Computed values

Al1 Cu1 O12 Sb4 (space group P2/m, No. 10)
functional: PBE
crystallographic density D_x: 6.024 g/cc
mean nearest-neighbour (NN) spacing: 2.016 Å
length of lattice vector a: 4.457 Å
b-axis lattice constant: 9.135 Å
c-axis length: 5.210 Å
cell angle beta (conventional cell): 90.00 °

Al1 C1 Nb1 Ti1 (space group P-6m2, No. 187), under biaxial strain of +1% in the (0001) plane, other dimensions fixed
functional: PBE
DOS near E_F (about ±0.2 eV): 0.358 states/eV per atom